Simulation summary

When rhombohedral GePTe3 in R-3 ((0001)-plane biaxial strain: +1.5%) is calculated with DFT (LDA), the energy relative to the unstrained structure is 3.417 meV per atom and the mean in-plane normal stress in the tension-positive convention is 1.278 GPa. We ran DFT-r2SCAN on rock-salt gallium nitride in Fm-3m (uniaxial ε_[001] = +2%, ε_⊥ = 0) and found that its energy relative to the unstrained structure is 4.059 meV per atom and its uniaxial stress (tension positive) is 6.711 GPa. When hexagonal LaCuO2 (lanthanum copper oxide) in P6_3/mmc ((0001)-plane biaxial strain: +0.5%) is calculated with DFT-r2SCAN, the energy relative to the unstrained structure is 0.393 meV per atom and the mean in-plane normal stress in the tension-positive convention is 0.860 GPa. We ran OFR2 on scheelite-type calcium tungstate (uniaxial strain ε = +1.5% along [001]) and found that its energy relative to the unstrained structure is 0.801 meV per atom and its uniaxial stress (tension positive) is 1.610 GPa. We ran AM05 on tetragonal LiSr2AgO4 (lithium strontium silver oxide) in P4/mmm (uniaxial ε_[001] = +3%, ε_⊥ = 0) and found that its energy relative to the unstrained structure is 6.243 meV per atom and its uniaxial stress (tension positive) is 4.668 GPa. When MgCN2 in P63/mmc (+1.5% shear strain between [1-100] and [11-20]) is calculated with DFT-r2SCAN, the energy relative to the unstrained structure is 0.425 meV per atom and the shear stress τ is 0.833 GPa. We ran GFN1-xTB (tight binding) on SnGeSi in P-3m1 (+4.5% biaxial strain in the (0001) plane, other dimensions held) and found that its energy relative to the unstrained structure is 40.33 meV per atom and its mean in-plane normal stress in the tension-positive convention is 5.511 GPa. When monoclinic Cu2Ga2STe3 in C2 ((001)-plane biaxial strain: +2%) is calculated with PET-MAD-S 1.6 (machine-learned potential), the energy relative to the unstrained structure is 5.479 meV per atom and the mean in-plane normal stress in the tension-positive convention is 1.739 GPa. We ran r2SCAN+D3(BJ) on hexagonal intermetallic LaAuSn in P6_3mc ((0001)-plane biaxial strain: +1%) and found that its energy relative to the unstrained structure is 2.285 meV per atom and its mean in-plane normal stress in the tension-positive convention is 1.385 GPa. When monoclinic CdSnS2 (cadmium tin sulfide) in C2/m ((001)-plane biaxial strain: -1.2%) is calculated with DFT-r2SCAN, the energy relative to the unstrained structure is 2.399 meV per atom and the mean in-plane normal stress in the tension-positive convention is -1.449 GPa. We ran N12 on cubic gallium niobate in F-43m (uniaxial strain ε = +1.5% along [110]) and found that its energy relative to the unstrained structure is 0.783 meV per atom and its uniaxial stress (tension positive) is 0.740 GPa. When Fr2AsCl5 in I4mm (+1.5% biaxial strain in the (001) plane) is calculated with PET-MAD-S 1.6 (machine-learned potential), the energy relative to the unstrained structure is 2.470 meV per atom and the mean in-plane normal stress in the tension-positive convention is 0.432 GPa. When rhombohedral potassium hexafluoroarsenate in R-3 (uniaxial strain ε = -3% along [0001]) is calculated with DFT-PBEsol, the energy relative to the unstrained structure is 1.480 meV per atom and the uniaxial stress (tension positive) is -1.145 GPa. When monoclinic gallium germanium telluride in C2/m (uniaxial strain ε = +2.25% along [100]) is calculated with r2SCAN+rVV10+SOC, the energy relative to the unstrained structure is 3.763 meV per atom and the uniaxial stress (tension positive) is 1.936 GPa. When monoclinic niobium diarsenide in C2/m ((100)-plane biaxial strain: -1.5%) is calculated with PET-OMat-S (machine-learned potential), the energy relative to the unstrained structure is 5.249 meV per atom and the mean in-plane normal stress in the tension-positive convention is -3.139 GPa. We ran DFT-r2SCAN on ZrSiC2 in P3m1 (+1.2% biaxial strain in the (0001) plane) and found that its energy relative to the unstrained structure is 2.776 meV per atom and its mean in-plane normal stress in the tension-positive convention is 2.762 GPa. We ran PET-OMat-S (machine-learned potential) on antifluorite dimagnesium carbide ((110)-plane biaxial strain: +1.5%) and found that its energy relative to the unstrained structure is 3.044 meV per atom and its mean in-plane normal stress in the tension-positive convention is 2.410 GPa. We ran CHGNet 0.3.0 (machine-learned potential) on GeCu2O4 in Fddd (+1% biaxial strain in the (110) plane) and found that its energy relative to the unstrained structure is 0.515 meV per atom and its mean in-plane normal stress in the tension-positive convention is 0.653 GPa. We ran DFT-PBEsol on In5P4Sb in I-4m2 (-1% biaxial strain in the (001) plane) and found that its energy relative to the unstrained structure is 1.400 meV per atom and its mean in-plane normal stress in the tension-positive convention is -0.836 GPa. When beta-platinum dioxide in Pnnm (uniaxial ε_[001] = -4.5%, ε_⊥ = 0) is calculated with DFT-r2SCAN, the energy relative to the unstrained structure is 34.78 meV per atom and the uniaxial stress (tension positive) is -22.79 GPa. When monoclinic BiTeS in C2/m (uniaxial strain ε = +1.2% along [010]) is calculated with PET-OMAD-S (machine-learned potential), the energy relative to the unstrained structure is 0.642 meV per atom and the uniaxial stress (tension positive) is 0.543 GPa. When tetragonal Na2CsNbO4 (sodium cesium niobium oxide) in I-42m ((001)-plane biaxial strain: -3%) is calculated with vdW-DF3-opt2, the energy relative to the unstrained structure is 9.553 meV per atom and the mean in-plane normal stress in the tension-positive convention is -2.784 GPa. We ran DFT-r2SCAN on tetragonal HfSn3O8 (hafnium tin oxide) in P-4m2 (uniaxial strain ε = -1.5% along [001]) and found that its energy relative to the unstrained structure is 1.406 meV per atom and its uniaxial stress (tension positive) is -2.171 GPa. When BeO in P42/mnm (-1% uniaxial strain along [110]) is calculated with PET-MAD-S 1.6 (machine-learned potential), the energy relative to the unstrained structure is 0.764 meV per atom and the uniaxial stress (tension positive) is -3.472 GPa.